HSE06 on r2SCAN geometries predicts that an O atom (bonded to 3 Ga; 2.43 Å from the defect) at interstitial H (charge -1; as H on metal; nearest metals Ga at 1.7 Å, Ga at 1.8 Å, Ga at 2.6 Å, Ga at 3.2 Å and Ga at 3.4 Å) in am-Ga2O3 (remark: such values missed their lab check; a learned potential made the glass; usually not the lowest form at this charge) has a NQCC C_Q for ¹⁷O of 6.09 MHz.
HSE06 on r2SCAN geometries gives a Zn atom (bonded to 4 O; 3.13 Å from the defect) at an O vacancy (charge +2; the missing O was bonded to 2 Ga and 1 Zn; nearest metals Ga at 1.6 Å, Zn at 1.9 Å, Zn at 2.5 Å, Ga at 2.8 Å and Zn at 3.1 Å) in am-InGaZnO4 (remark: such values missed their lab check; a learned potential made the glass; includes a lasting rearrangement of the glass) a ⁶⁷Zn NQCC (C_Q) of -9.5 MHz.
r2SCAN on r2SCAN+rVV10 geometries predicts that the reaction Si-O + HF → Si-F + H-O of one molecule with one Si-O bond in P-doped amorphous SiO2 (PSG) with eight Si atoms for every P atom (simulation cell Si32P4O74) (one scissile bond of 1.63 Å selected for a low-lying transition state, with 4 O around the target Si and 2 Si around the leaving O, whose other bond is at 127° to it) (remark: not checked against measurements; the glass is a bond-switching model) has a pre-reactive complex energy relative to the separated reactants (free molecule and empty glass) of -0.34 eV.
PBEsol on HSE06 geometries gives an oxygen–titanium divacancy (v_{O}–v_{Ti}) in tetragonal SrTiO3 in I4/mcm, #140 (-1 charge state, total spin 1/2, on the oxygen site whose 4 Sr and 2 Ti neighbors are on average 2.49 Å away, approximate point group C1) (remark: this charge is never the stable one; some of the distortion may be the host's own) a total net spin on oxygen atoms of 1.04 electrons, a total net spin on strontium atoms of -0.01 electrons and a total net spin on titanium atoms of -0.03 electrons.
PBEsol on HSE06 geometries gives interstitial C (charge +2; 4.2 Å into the 4H-SiC from the interface at the Si face (0001) of 4H-SiC; nearest its centre are C at 0.0 Å, C at 1.2 Å and Si at 1.9 Å) in a stack of SiO2 on 4H-SiC(0001) and (000-1) (remark: atoms' shifts narrowly missed their lab check; one small model of the interface) a defect-induced chemical shift of the carbon 1s binding energy (initial state, one atom, higher-valued of 2 environments at 3.2 Å from the defect centre) of 1.15 eV, a mean initial-state Si 2p core-level shift (CLS) in binding energy due to the defect for 2 atoms at 3.2 Å from its centre of 0.74 eV and a change in initial-state Si 2p binding energy caused by the defect at one atom 3.4 Å from its centre of 0.74 eV.
RPBE//rev-vdW-DF2 predicts that the reaction cyclo[CH(O)CH2CH2CHCHCH]* + O* → cyclo[CH(O)CH2CHCHCHCH]* + OH* on Rh(111) (remark: not checked against measurements) has a reaction energy with each species adsorbed separately of 0.30 eV.
DFT (LDA) gives a bilayer of GaSe-type In2SSe (S-In-In-Se from the bottom) on InSe sliding from AbbA BccB to AbbA CaaC stacking (sites lettered from the bottom, anions in capitals, strained to a common lattice) (remark: not checked against measurements; the LDA lacks long-range dispersion) an interlayer binding energy (in AbbA BccB stacking) of 10.10 meV/Å².
DFT-HSE06 predicts that an O vacancy near the interface of GeO2 on Ge(001) (3.5 Å into the amorphous GeO2 from interface 2, at a site bonded to 2 Ge) (remark: one site in one model) has a total spin moment in charge state +1 of 1 Bohr magnetons, a shortest distance between Ge atoms on opposite sides of the vacancy, charge state +1 of 5.15 Å and a Hirshfeld spin population of the most spin-polarized atom, Ge, charge state +1 of 0.58 Bohr magnetons.
optB88-vdW//rev-vdW-DF2 predicts that the elementary step AlBrI* + * → AlI* + Br* on Al3Ta(110) with Al termination (remark: this method puts whole depositions too far uphill; the surface itself rearranges) has a reaction energy with each species adsorbed separately of 0.39 eV.
ωB97M-V/SMD//B3LYP-D4 with 12 explicit outer waters gives [Zr(C2H4NO2)2(OH)2(H2O)2] (solvent: water) (dodecahedral, singlet, ligand bound by 2 amine N and 2 carboxyl O; ligand, in any protonation state: glycinate) a summed IAO partial charge of the outer waters of -0.11 e.
r2SCAN+rVV10 predicts that Ruddlesden-Popper Sr4Ti3O10 with 2 Al for Ti and 1 O vacancy in 2 formula units (lowest arrangement found, stress-free, space group Amm2) (remark: not checked against measurements) has a max. O displacement from ideal site of 0.14 Å.
DD-RSH-CAM gives Fe on Al's site in alpha-Al2O3 in R-3c (remark: this method missed its lab check on levels) a 0–0 transition energy for hole capture starting from charge state -1 of 5.83 eV, a structural relaxation energy after a defect of charge -1 captures a hole of 1.25 eV, an average phonon energy for hole capture in charge state -1 of 90 meV, a lower bound on the Huang–Rhys factor S for hole capture in charge state -1 of 13.8, a ΔEb (classical, nonradiative hole capture, q = -1) of 4.23 eV and a luminescence peak if a centre of charge -1 captures a hole radiatively of 4.59 eV.